Computed values

- potassium thallium arsenide (K₂TlAs) (space group No. 38): WC volume 35.3 Å³/atom